1. Ga<sub>2</sub>Zn<sub>3</sub>CdAg<sub>2</sub>S<sub>8</sub> in P1, 2 GPa: HSE longest distance from Ag to its first shell of neighbours 2.549 Å, change in volume -2.608 %